Computed values

GaCl on hydroxylated α-Al2O3(0001) with 15.3 bridging OH per nm², coverage 0.73 per nm², intact by r2SCAN+rVV10 (remark: not checked against measurements; partly dissociated, with a bond stretched by over 18%) → Ead (negative values indicate attraction to the surface) -1.16 eV
trisilylamine adsorbed on β-Si3N4(0001) with 6.0 F and 6.0 NH per nm², coverage 0.67 per nm², intact by r2SCAN+rVV10 (remark: not checked against measurements) → Ead (negative values indicate attraction to the surface) -0.51 eV
NH3 adsorbed on bare cubic TaN(100), distorted, coverage 0.65 per nm², intact by RPBE (remark: the same calculation in r2SCAN+rVV10 missed its lab check; the thin slab distorts; the surface is metastable, as it has a lower form) → Ead (negative values indicate attraction to the surface) -0.78 eV
HN(CH3)2 adsorbed on Rh(111) by RPBE//rev-vdW-DF2 (remark: the same calculation in rev-vdW-DF2 missed its lab check) → adsorption energy, with more negative values meaning stronger binding -0.42 eV, E_form (ref. CH4(g), NH3(g), H2(g)) 1.77 eV
SiH2(NHtBu)2 adsorbed on Si(100)-(2×1), with one OH and one H on each dimer, and every OH on the same side of the row, coverage 0.42 per nm², intact by ωB97M-V//r2SCAN+rVV10 (remark: not checked against measurements) → Ead (negative values indicate attraction to the surface) -0.96 eV
Si2H6 on N(CH3)2-precovered Mo(110) (4.5 N(CH3)2/nm²), 1.12 nm² cell by optB88-vdW//rev-vdW-DF2 (remark: the same calculation in rev-vdW-DF2 missed its lab check on clean surfaces; it may split as it lands) → adsorption energy, with more negative values meaning stronger binding -0.44 eV
GaEt3 adsorbed on bare wurtzite ZnO(10-10), coverage 0.75 per nm², intact by rev-vdW-DF2//r2SCAN+rVV10 (remark: not checked against measurements) → Ead (negative values indicate attraction to the surface) -1.73 eV
Si-terminated C49-TiSi2(021) slab (cell edges a < c < b) with adsorbed NO by RPBE//rev-vdW-DF2 (remark: the same calculation in rev-vdW-DF2 missed its lab check; the surface itself rearranges) → adsorption energy, with more negative values meaning stronger binding -1.73 eV, E_form (ref. NH3(g), H2O(g), H2(g)) 2.36 eV
SiF4 adsorbed on hydroxylated monoclinic ZrO2(-111), with 4.5 bridging OH per nm², coverage 0.75 per nm², intact by RPBE-D3//r2SCAN+rVV10 (remark: not checked against measurements; a bond of the surface opens) → Ead (negative values indicate attraction to the surface) -1.61 eV
XeF2/α-quartz SiO2(0001) (bare, Si–O–Si-terminated), coverage 0.70 per nm², intact by RPBE-D3//r2SCAN+rVV10 (remark: not checked against measurements) → Ead (negative values indicate attraction to the surface) -0.28 eV
SOCl2 on clean anatase TiO2(101), coverage 0.86 per nm², intact by rev-vdW-DF2//r2SCAN+rVV10 (remark: not checked against measurements) → Ead (negative values indicate attraction to the surface) -0.67 eV
H2 adsorbed on Ir(111) with an F precoverage of 7.8 nm⁻², 1.03 nm² cell by optB88-vdW//rev-vdW-DF2 (remark: the same calculation in rev-vdW-DF2 missed its lab check on clean surfaces; an adsorbed state may be short-lived) → adsorption energy, with more negative values meaning stronger binding -0.65 eV